hydroxylated m-ZrO$_2$(-111) with 4.5 bridging OH/nm², reaction O-H* + HfCl4 → O-HfCl3* + HCl at a full inhibitor layer of ethanol (bound by EtOH + OH* → C2H5O* + H2O; 4.5 per nm²), less one molecule per cell,, surface cell area 1.33 nm², p = 10 Pa; transition-state theory on r2SCAN+rVV10 (remark: not checked against measurements; from a constrained structure, not a true saddle; the true top may be higher; with estimated vibrations); log10 of the net rate per site in s⁻¹, ignoring competing reactions (150 °C): 3.0; log10 of the net rate per site in s⁻¹, ignoring competing reactions (250 °C): 4.1; log10 of the net rate per site in s⁻¹, ignoring competing reactions (350 °C): 4.1
the reaction SiCl* + H* → HCl* + Si* on Ru(0001); r2SCAN+rVV10//rev-vdW-DF2 (remark: the same calculation in rev-vdW-DF2 missed its lab check; probably too high; only an estimate, as no saddle converged); activation barrier from the separately adsorbed reactants: 2.27 eV
amorphous In-Ga-Zn oxide (In:Ga:Zn = 3:1:1), In atom (bonded to 5 O; 2.61 Å from the defect) at an O vacancy holding two H (charge +2; as one H on metal and a hydroxyl; the missing O was bonded to 3 In and 1 Ga; nearest metals Ga at 1.7 Å, In at 2.3 Å, In at 2.6 Å, In at 2.9 Å and In at 3.3 Å); LAK on r2SCAN geometries (remark: such values missed their lab check, which had only other elements; a learned potential made the glass); quadrupole coupling C_Q of ¹¹⁵In: -288 MHz
vacancy-compensated Sc-doped Pca2₁ ZrO$_2$, Sc on 12.5% of cation sites and vacancies on 3.12% of O sites, zero external stress, one Zr$_{28}$Sc$_4$O$_{62}$ SQS supercell, one domain, index 1 for the long axis and 3 for the polar axis, pointing along P relative to fluorite; r2SCAN+rVV10 (remark: the polar phase is strongly distorted); clamped-ion elastic constant C33: 433 GPa
bare Rh(111), C atom (in C2H6ClSi; bonded to 3 H and Si; one of 2 alike) of reacted SiMe2Cl2 (split into C2H6ClSi (on Rh) and Cl (on Rh)), coverage 1.01 per nm²; r2SCAN ΔSCF on r2SCAN+rVV10 geometries (remark: not checked against measurements; other products may be lower); core-level C 1s binding-energy shift (relative to C bonded to 3 H and Si in gaseous SiMe2Cl2, after adding the adsorbate-free surface's work function): -1.84 eV; initial-state part of the C 1s shift (relative to C bonded to 3 H and Si in gaseous SiMe2Cl2, after adding the adsorbate-free surface's work function): 0.20 eV; final-state (screening) part of the C 1s shift (relative to C bonded to 3 H and Si in gaseous SiMe2Cl2, after adding the adsorbate-free surface's work function): -2.04 eV
CH$_3$C adsorbate layer on the Si termination of TiSi(210) (axis convention b < c < a), A = 0.97 nm²; rev-vdW-DF2 (remark: not checked against measurements; the surface itself rearranges); mean formation energy per adsorbate (10.3 per nm², against CH4(g) and H2(g)): 2.43 eV
ZB GaAs, Gd$_{Ga}$, defect conc. 1E20/cm³, charge 0; PBEsol (partly with r2SCAN force constants) + T-matrix and Boltzmann transport (remark: the same calculation in r2SCAN missed its lab check; from a small supercell, whose images affect the defect strongly); mean phonon-defect scattering rate (0.5 THz): 0.36 ns⁻¹; mean phonon-defect scattering rate (1 THz): 95 ns⁻¹; mean phonon-defect scattering rate (1.5 THz): 66 ns⁻¹; mean phonon-defect scattering rate (2 THz): 89 ns⁻¹; mean phonon-defect scattering rate (3 THz): 52 ns⁻¹; mean phonon-defect scattering rate (4 THz): 8.9 ns⁻¹
Pt_n cluster (n = 2) on a clean wurtzite ZnO(10-10) slab, most stable structure located, not reacted with the substrate; HSE06+D3(BJ)//r2SCAN+rVV10 (remark: the same calculation in r2SCAN+rVV10 missed its lab check); binding energy per atom against isolated adatoms (positive if bound): 0.50 eV; energy to detach one atom as an isolated adatom: 1.01 eV; binding energy per atom against free atoms (positive if bound): 3.28 eV
a-Zn$_2$SiO$_4$, reaction Si-O + H2O → Si-OH + H-O of one molecule with one Si-O bond, lowest of all such bonds tested; PBE0-D3(BJ) on r2SCAN+rVV10 geometries (remark: the same calculation in r2SCAN+rVV10 missed its lab check on reaction energies; a learned potential made the glass; the search is unsure in glasses with a metal); reaction energy (from the free gas and the empty glass, negative if favourable): -1.97 eV
the gas-phase reaction SiH3(NMe2) + NH3 → SiH3(NH2) + HNMe2; transition-state theory on PBE0-D3(BJ) (remark: not checked against measurements; the barrier from the reactants' complex may be much higher); log10 of the rate per molecule in s⁻¹ under 100 Pa of the co-reactant (200 °C): -8.8; log10 of the rate per molecule in s⁻¹ under 100 Pa of the co-reactant (300 °C): -6.9; log10 of the rate per molecule in s⁻¹ under 100 Pa of the co-reactant (400 °C): -5.6
gaseous IrBr(CO), name: bromo(carbonyl)iridium; PBE0-D3(BJ)//ωB97X-D3(BJ) (remark: the singlet is spin-contaminated, so the true gap is probably about twice this); electronic energy of the singlet relative to the triplet: 0.25 eV
zincblende Ge$_{0.5}$Si$_{0.5}$ [F-43m], Br$_{Ge}$; DD-RSH-CAM (remark: a charge may not be stable); highest stable charge: 2 e; lowest stable charge: -1 e
CHNC on the Co/Si-terminated (100) surface of CoSi; rev-vdW-DF2 (remark: this method missed its lab check); formation energy (against CH4(g), NH3(g) and H2(g)): 3.64 eV
gas-phase electron-impact dissociative ionization e + InHF → InF⁺ + H + 2e; ωB97M-V//ωB97X-D3(BJ) (remark: not checked against measurements); thermochemical threshold energy at 0 K: 10.72 eV
pristine Mo(110), MoCl5 adsorbed on a full inhibitor layer of hexanethiol (bound by HexSH → C6H13* + S* + ½ H2; 2.6 per nm²), surface cell area 1.54 nm², p = 10 Pa; transition-state theory on r2SCAN+rVV10 (remark: not checked against measurements; the adsorbed precursor is ionized, so this holds only at about one per cell; with estimated vibrations); log10 of the equilibrium fractional coverage by the intact molecule, ignoring reactions (400 °C): 0.0
Re(0001) with its terrace covered by 8.6 O per nm², etch step *ReO + *O → ReO2(g) (the Re is an adatom, and takes O from the terrace), cell area 1.05 nm²; r2SCAN+rVV10 (remark: not checked against measurements; the open-shell product is less sure); reaction energy (to the separated products): 5.30 eV; desorption energy of the gaseous product (from its lowest adsorbed form found): 5.32 eV
amorphous InGaZnO4, O atom (of those within 4 Å) whose 1s level changes most at an O vacancy holding one H (charge +1); LAK on r2SCAN geometries (remark: such values missed their lab check; a learned potential made the glass; some sites aren't minima in HSE06; some sites include a lasting rearrangement of the glass); size of the quadrupole coupling C_Q of ¹⁷O (mean over the 7 sites where it's bonded to 2 In, 1 Ga and 1 Zn): 2.56 MHz; size of the quadrupole coupling C_Q of ¹⁷O (mean over the 3 sites where it's bonded to 2 In and 2 Zn): 1.80 MHz; size of the quadrupole coupling C_Q of ¹⁷O (mean over the 4 sites where it's bonded to 3 In and 1 Zn): 2.24 MHz; size of the quadrupole coupling C_Q of ¹⁷O (mean over the 5 sites where it's bonded to 1 In and 2 Ga): 5.44 MHz; size of the quadrupole coupling C_Q of ¹⁷O (mean over the 3 sites where it's bonded to 1 In, 2 Ga and 1 Zn): 2.64 MHz; size of the quadrupole coupling C_Q of ¹⁷O (mean over the 4 sites where it's bonded to 1 In, 1 Ga and 1 Zn): 4.55 MHz
the gas-phase dissociative ionization e⁻ + As(vinyl)3 → As(vinyl)2 + C2H3⁺ + 2 e⁻; r2SCAN-D4//ωB97X-D3(BJ) (remark: not checked against measurements); thermochemical threshold energy at 0 K: 11.28 eV
single F-for-O substitution in an amorphous oxide with cation composition In:Ga:Zn = 4:1:1, parent site O, CN = 4: Zn 1.96 Å, In 2.09 Å, In 2.14 Å, In 2.20 Å, Fermi level: CBM, references: ½F$_2$, ½O$_2$; DFT-r2SCAN (remark: a learned potential made the glass; not checked against measurements; one site in one model; in a larger cell the conduction band may take its electrons); formation energy (charge -1): 1.63 eV
removal of one neutral chlorine atom from CdCl$_2$⁺ in vacuum to leave CdCl⁺; ωB97M-V//ωB97X-D3(BJ) (remark: not checked against measurements); dissociation energy at 0 K: 1.15 eV
SiCl$_2$F_ad → SiCl$_2$_ad + F_ad on RhSi(011) (MnP-type, Si-terminated, axes b < a < c); optB88-vdW//rev-vdW-DF2 (remark: the same calculation in rev-vdW-DF2 missed its lab check); activation barrier from the adsorbed reactant: 0.32 eV
cubic Al$_3$Sc [Pm-3m], Rh$_{Sc}$; DFT-r2SCAN; Bader charge of Rh: -2.92 e; magnetic moment of Rh: 0.0 μB; relaxation volume: -3.7 Å³; shortest Rh-Al distance: 2.47 Å
Hf3Au2Al [Fd-3m]; DFT-r2SCAN; lattice constant a: 12.241 Å [expt.: a = 12.09 Å (Ti2Ni type, alloy almost single phase, X-ray powder diffraction)]
pristine W(110) compared with an amorphous Si$_3$N$_4$ surface carrying 4.3 NH$_2$ and 4.3 NH groups per nm², initial uptake of tetrakis(dimethylamido)hafnium after the inhibitor chlorotrimethylsilane (100 Pa; a full layer wherever it stays), P$_{prec}$ = 10 Pa; transition-state theory on rev-vdW-DF2//r2SCAN+rVV10 (no better than guessing on published processes) (remark: this method missed its lab check on sticking probabilities; first steps on ideal surfaces, not a film's selectivity; one patch of a glass that a learned potential made; the slab has a lower form; this approach missed its lab check on selectivity; uptake on W(110) may be too high); log10 of the uptake rate on W(110) over that on Si3N4 (150 °C): -7.7; log10 of the uptake rate on W(110) over that on Si3N4 (250 °C): -6.2; log10 of the uptake rate on W(110) over that on Si3N4 (350 °C): -5.2